Computed values

| Crystal | Space group | System | Theory | Remark | ⁴⁷Ti quadrupolar coupling constant [MHz] | Electric field gradient asymmetry parameter |
|---|---|---|---|---|---|---|
| rutile titanium dioxide | #136 | Al_Ti–V_O center, charge 0, spin 1/2, about C1 symmetry, nucleus: Ti with 6 O at 1.91 to 2.01 Å, 3.54 Å from the atom with the most spin | DFT-HSE06 | not checked against measurements | 15.3 | 0.64 |